Computed values

We ran r2SCAN+rVV10 on Y$_{2}$ScZrSb$_{2}$ [Immm] and found that its net magnetization is 0.00 Bohr magnetons per atom. We ran r²SCAN on Ti$_{5}$Pd$_{6}$Cu [Immm] and found that its net magnetization is 0.00 Bohr magnetons per atom.